Simulation summary

At the r2SCAN level, MgSe2Zn [Cm] shows an atomic volume of 24.5 Å³ per atom.